Simulation summary

optB88-vdW//rev-vdW-DF2 predicts that Al(iPr-amd)Cl2 adsorbed on Al/Cu-terminated θ-CuAl2(101) (iPr-amd: N,N'-diisopropylacetamidinate) (remark: the same calculation in rev-vdW-DF2 missed its lab check) has an E_ads (negative if bound) of -1.24 eV and an E_f [Al(s)/CH4(g)/NH3(g)/HCl(g)/H2(g) references] of 1.40 eV. PBEsol on r2SCAN geometries predicts that an interstitial Ni atom in hydrogenated amorphous carbon (a-C:H) containing 36 at.% H (defect charge -1, E_F at mid-gap, mean over cells (lowest-energy site in each)) (remark: not checked against measurements; the glass is a bond-switching model) has an incorporation energy with respect to bulk Ni of 2.00 eV and a dissolution energy with respect to a free Ni atom of -3.46 eV. BEEF-vdW on rescaled rev-vdW-DF2 geometries predicts that one Hf-for-Sc substitution 2.6 Å deep in ScSi(010) with Sc termination (in the c < a < b setting) (remark: the same calculation in rev-vdW-DF2 missed its lab check on pure metals; reference state: run without spin, though it may be magnetic) has an energy change on moving the impurity to this site from an equivalent site 4.8 Å below the surface of 0.02 eV. rev-vdW-DF2 predicts that the reaction MoOF4(g) + 3/16 chd(g) → Mo(s) + 1/8 CF4(g) + CF2O(g) + 3/2 HF(g) (chd: 1,3-cyclohexadiene) (remark: this method missed its lab check, putting depositions too far uphill) has a reaction energy (electronic) of 3.10 eV, a thermodynamic driving force as ΔG of reaction at 200 °C, each gas at 1 bar of 2.14 eV, a thermodynamic driving force as ΔG of reaction at 300 °C, each gas at 1 bar of 1.94 eV and a thermodynamic driving force as ΔG of reaction at 400 °C, each gas at 1 bar of 1.75 eV. r2SCAN+rVV10 gives a Zn atom (in C2H5Zn; bonded to C, and to C of the surface) of the adsorbed product of the step C-H* + ZnEt2 → C-ZnEt* + C2H6 on diamond(111), with one H on each top C atom (1.14 nm⁻² coverage) (remark: the product may have lower forms) a length of the Zn–C bond of 1.94 Å, a zinc–carbon bond distance to the surface of 1.97 Å and a Δz above the uppermost heavy atom of the adsorbate-free surface of 2.0 Å. DFT (PBEsol) gives the Σ59 (553)[1-10] symmetric tilt grain boundary in fcc Cu (uniaxial tension normal to the boundary at 0 K, in-plane lattice fixed, 50-site bicrystal, narrowest width 2.5 Å, boundary spacing 12 Å) (remark: not checked against measurements) a relative change in ideal tensile strength versus bulk loaded along the same direction in the primitive cell of -22.7 %. DD-r2SCAN predicts that Y-site Zr neighboring Y-site Zr in cubic yttrium oxide (minimum-energy configuration at every charge state) (remark: not checked against measurements) has a P_min (q = 0), lowest principal value of the elastic dipole tensor P_ij (P > 0 for expansion) of -13.1 eV, an intermediate principal elastic dipole component, charge 0 (sign convention: positive = expansive) of -8.3 eV and a highest principal component of the elastic dipole tensor, P_max (charge state 0, positive for expansion of the host) of -6.5 eV. DFT (r2SCAN) predicts that BeTe in F-43m (in tension along [100], other stresses relaxed) (remark: past the first instability in r2SCAN) has a transverse strain perpendicular to the loading direction and to [010] at 45% tensile strain of -3.1 %, a transverse strain perpendicular to the loading direction and to [010] at 47.5% tensile strain of -3.2 %, a transverse strain perpendicular to the loading direction and to [010] at 50% tensile strain of -3.2 % and a transverse strain perpendicular to the loading direction and to [010] at 52.5% tensile strain of -3.7 %. r2SCAN on r2SCAN+rVV10 geometries gives a Mo atom (in C12H31MoN4; bonded to 4 N, and to O of the surface) of reacted Mo(NtBu)2(NMe2)2 (turned into C12H31MoN4 (with H from the slab, on O)) on non-crystalline Al2O3 carrying 7.2 OH per nm² of surface (0.45 nm⁻² coverage) (remark: one small patch, and a learned potential made the glass; the surface is metastable, as it has a lower form; other products may be lower) a ground-state partial charge on Mo from Bader analysis of 2.25 e, a final-state Bader charge of Mo, including the core-hole charge of 1.92 e and an adsorbate's uptake of Bader electrons in response to core ionisation (overstates the charge transfer) of 0.15. DFT (r2SCAN) gives an O atom (bonded to 2 In and 2 Zn; to 1 In and 3 Zn without the defect; 2.38 Å from the defect) at interstitial H (charge -1; as H on metal; nearest metals Zn at 1.6 Å, In at 2.0 Å, Zn at 2.4 Å, Zn at 2.7 Å and Zn at 3.1 Å) in amorphous In-Zn oxide (In:Zn = 1:1) (remark: not checked against measurements; a learned potential made the glass; usually not the lowest form at this charge; includes a lasting rearrangement of the glass; without the cell's charged background, about 0.2 eV higher per unit of positive charge; with the core hole its sign may differ) an initial-state chemical shift of the O 1s binding energy from its mean in the defect-free film of -0.09 eV and an O 1s BE shift (initial state only, same atom, defective minus pristine) of -0.43 eV. DD-PBE0 on HSE06 geometries predicts that B on Al's site next to S on N's site in wurtzite AlN in P63mc (charge 0, spin 1/2, about Cs symmetry, nucleus: Al with 4 N at 1.87 to 1.93 Å, 3.09 Å from the atom with the most spin, mean of 2 alike) (remark: this charge is never the stable one; the isotropic part lacks core polarization) has an isotropic component of the aluminum-27 hyperfine interaction of 16.4 MHz and a ²⁷Al anisotropic hyperfine constant b (A∥ = a + 2b) of 1.25 MHz. RPBE//r2SCAN+rVV10 gives the etch step (*Ge)2(*GeH)Ge(OH) + H2O(g) + NH3(g) → (*Ge)(*GeH)Ge(OH)2 + *GeH + NH3(g) (H2O breaking the Ge-Ge back bond, with NH3 as the proton's relay) on hydrogen-passivated Ge(100)-2×1 surface with one hydrogen atom on each dimer atom (1.28 nm² supercell) (remark: not checked against measurements) an E(slab with both reactants co-adsorbed) − E(slab) − ΣE(isolated molecules) of -0.27 eV, an overall reaction energy (isolated reactants to isolated products) of 0.85 eV, a reaction energy before product desorption (relative to isolated reactants) of 0.91 eV and an energy required to desorb the volatile reaction product of -0.06 eV.